Within r2SCAN+rVV10, CuHgSI in Pna2$_{1}$, #33 is found to have a mean Bader basin volume (Cu) of 14.8 Å³, a mean Bader basin volume (Hg) of 25.6 Å³, a mean Bader basin volume (S) of 22.8 Å³ and a mean Bader basin volume (I) of 40.0 Å³.
Pd4Pt2B in Fddd was studied in r²SCAN, where its mean Bader basin volume (Pd) equals 14.9 Å³, its mean Bader basin volume (Pt) equals 17.2 Å³ and its mean Bader basin volume (B) equals 5.0 Å³.
Y$_{3}$Rh$_{2}$PdSn$_{3}$ intermetallic in P$\bar{6}$2m, #189 was studied in r²SCAN, where its mean Bader basin volume (Y) equals 15.2 Å³, its mean Bader basin volume (Rh) equals 25.3 Å³, its mean Bader basin volume (Pd) equals 21.2 Å³ and its mean Bader basin volume (Sn) equals 24.3 Å³.
the cobalt rhodium phosphide CoRhP in P4/nmm, #129 was studied in r²SCAN, where its mean Bader basin volume (Co) equals 9.2 Å³, its mean Bader basin volume (Rh) equals 14.3 Å³ and its mean Bader basin volume (P) equals 11.9 Å³.
Within r²SCAN, the magnesium platinum arsenide MgPt$_{5}$As in P4/mmm, #123 is found to have a mean Bader basin volume (Mg) of 5.0 Å³, a mean Bader basin volume (Pt) of 18.7 Å³ and a mean Bader basin volume (As) of 12.7 Å³.
Within r²SCAN, the potassium ruthenium tungsten oxide K$_{2}$RuW$_{3}$O$_{12}$ in R$\bar{3}$m, #166 is found to have a mean Bader basin volume (K) of 24.0 Å³, a mean Bader basin volume (Ru) of 10.4 Å³, a mean Bader basin volume (W) of 8.6 Å³ and a mean Bader basin volume (O) of 15.0 Å³.
Within r²SCAN, La2OS2 in Cmc21 is found to have a mean Bader basin volume (La) of 20.4 Å³, a mean Bader basin volume (O) of 14.1 Å³ and a mean Bader basin volume (S) of 30.4 Å³.
ScZrTi intermetallic in P$\bar{3}$m1, #164 was studied in r²SCAN, where its mean Bader basin volume (Sc) equals 18.1 Å³, its mean Bader basin volume (Zr) equals 26.2 Å³ and its mean Bader basin volume (Ti) equals 18.6 Å³.
LaPdPO in P4/nmm, #129 was studied in r²SCAN, where its mean Bader basin volume (La) equals 19.6 Å³, its mean Bader basin volume (Pd) equals 17.7 Å³, its mean Bader basin volume (P) equals 20.9 Å³ and its mean Bader basin volume (O) equals 13.6 Å³.
Within r²SCAN, K$_{2}$Sr(SeO$_{4}$)$_{2}$ in R$\bar{3}$m, #166 is found to have a mean Bader basin volume (K) of 18.0 Å³, a mean Bader basin volume (Sr) of 17.5 Å³, a mean Bader basin volume (Se) of 8.0 Å³ and a mean Bader basin volume (O) of 15.9 Å³.
Within r²SCAN, the calcium rhodium iridium silicide Ca$_{2}$Rh$_{3}$IrSi$_{4}$ in P$\bar{4}$m2, #115 is found to have a mean Bader basin volume (Ca) of 12.6 Å³, a mean Bader basin volume (Rh) of 21.5 Å³, a mean Bader basin volume (Ir) of 23.5 Å³ and a mean Bader basin volume (Si) of 13.3 Å³.
ScTi$_{2}$ intermetallic in P$\bar{6}$2m, #189 was studied in r²SCAN, where its mean Bader basin volume (Sc) equals 13.8 Å³ and its mean Bader basin volume (Ti) equals 22.5 Å³.
Within r²SCAN, the sodium nickel hydride Na$_{3}$NiH$_{5}$ in Cmcm, #63 is found to have a mean Bader basin volume (Na) of 9.5 Å³, a mean Bader basin volume (Ni) of 15.5 Å³ and a mean Bader basin volume (H) of 10.4 Å³.
Within r2SCAN+rVV10, Ba2OS in Pmn21 is found to have a mean Bader basin volume (Ba) of 26.7 Å³, a mean Bader basin volume (O) of 19.6 Å³ and a mean Bader basin volume (S) of 34.7 Å³.
Within r²SCAN, Sr$_{3}$Au$_{3}$Sn$_{8}$ intermetallic in C2/m, #12 is found to have a mean Bader basin volume (Sr) of 20.2 Å³, a mean Bader basin volume (Au) of 28.6 Å³ and a mean Bader basin volume (Sn) of 28.6 Å³.
Within r²SCAN, WMnAs2 in Pmn21 is found to have a mean Bader basin volume (W) of 15.8 Å³, a mean Bader basin volume (Mn) of 10.9 Å³ and a mean Bader basin volume (As) of 18.9 Å³.
Li2Ag4InGa in P4/mmm was studied in r²SCAN, where its mean Bader basin volume (Li) equals 3.5 Å³, its mean Bader basin volume (Ag) equals 22.2 Å³, its mean Bader basin volume (In) equals 21.4 Å³ and its mean Bader basin volume (Ga) equals 16.3 Å³.
Within r²SCAN, TiCoAs in Pnma is found to have a mean Bader basin volume (Ti) of 10.0 Å³, a mean Bader basin volume (Co) of 12.1 Å³ and a mean Bader basin volume (As) of 17.8 Å³.
Sr2PdIn3 in Cm was studied in r²SCAN, where its mean Bader basin volume (Sr) equals 20.9 Å³, its mean Bader basin volume (Pd) equals 29.6 Å³ and its mean Bader basin volume (In) equals 31.6 Å³.
the cesium lithium molybdenum chloride Cs$_{2}$LiMoCl$_{6}$ in R$\bar{3}$m, #166 was studied in r2SCAN+U+rVV10, where its mean Bader basin volume (Cs) equals 35.4 Å³, its mean Bader basin volume (Li) equals 3.6 Å³, its mean Bader basin volume (Mo) equals 13.9 Å³ and its mean Bader basin volume (Cl) equals 29.7 Å³.
ZrPd3Al2 in P4/mmm was studied in r²SCAN, where its mean Bader basin volume (Zr) equals 15.3 Å³, its mean Bader basin volume (Pd) equals 21.6 Å³ and its mean Bader basin volume (Al) equals 6.4 Å³.
Within r²SCAN, Zr$_{4}$Nb$_{3}$ intermetallic in P2$_{1}$/m, #11 is found to have a mean Bader basin volume (Zr) of 20.2 Å³ and a mean Bader basin volume (Nb) of 21.8 Å³.
the zirconium telluride Zr$_{2}$Te$_{3}$ in R$\bar{3}$, #148 was studied in r2SCAN+rVV10, where its mean Bader basin volume (Zr) equals 15.8 Å³ and its mean Bader basin volume (Te) equals 36.7 Å³.
Within r²SCAN, RhGa$_{2}$Sn intermetallic in Cmcm, #63 is found to have a mean Bader basin volume (Rh) of 19.0 Å³, a mean Bader basin volume (Ga) of 15.8 Å³ and a mean Bader basin volume (Sn) of 19.6 Å³.
the lithium thallium protactinium selenide Li$_{3}$TlPa$_{2}$Se$_{6}$ in C2/m, #12 was studied in r2SCAN+rVV10, where its mean Bader basin volume (Li) equals 4.4 Å³, its mean Bader basin volume (Tl) equals 30.2 Å³, its mean Bader basin volume (Pa) equals 21.6 Å³ and its mean Bader basin volume (Se) equals 37.2 Å³.
Within r²SCAN, Ag2Zn5Ga in I4mm is found to have a mean Bader basin volume (Ag) of 18.0 Å³, a mean Bader basin volume (Zn) of 13.9 Å³ and a mean Bader basin volume (Ga) of 16.7 Å³.
Within r²SCAN, La$_{2}$YCu$_{2}$Ga$_{2}$ intermetallic in R$\bar{3}$m, #166 is found to have a mean Bader basin volume (La) of 27.1 Å³, a mean Bader basin volume (Y) of 15.7 Å³, a mean Bader basin volume (Cu) of 19.3 Å³ and a mean Bader basin volume (Ga) of 22.3 Å³.
Within r2SCAN+U, Sr$_{3}$Ca$_{5}$Mn$_{4}$Fe$_{4}$O$_{24}$ in Cm, #8 is found to have a mean Bader basin volume (Sr) of 14.6 Å³, a mean Bader basin volume (Ca) of 11.3 Å³, a mean Bader basin volume (Mn) of 6.6 Å³, a mean Bader basin volume (Fe) of 6.6 Å³ and a mean Bader basin volume (O) of 11.7 Å³.
Within r²SCAN, the silver zinc fluoride AgZn$_{3}$F$_{8}$ in Cm, #8 is found to have a mean Bader basin volume (Ag) of 15.9 Å³, a mean Bader basin volume (Zn) of 8.8 Å³ and a mean Bader basin volume (F) of 13.9 Å³.
MoAlSb in I4mm was studied in r²SCAN, where its mean Bader basin volume (Mo) equals 19.5 Å³, its mean Bader basin volume (Al) equals 9.6 Å³ and its mean Bader basin volume (Sb) equals 22.1 Å³.
Within r²SCAN, the calcium copper gold germanide Ca$_{2}$CuAu$_{3}$Ge$_{4}$ in P$\bar{4}$m2, #115 is found to have a mean Bader basin volume (Ca) of 14.2 Å³, a mean Bader basin volume (Cu) of 15.5 Å³, a mean Bader basin volume (Au) of 25.6 Å³ and a mean Bader basin volume (Ge) of 19.2 Å³.
HfTaCr intermetallic in Imma, #74 was studied in r²SCAN, where its mean Bader basin volume (Hf) equals 16.0 Å³, its mean Bader basin volume (Ta) equals 21.2 Å³ and its mean Bader basin volume (Cr) equals 16.3 Å³.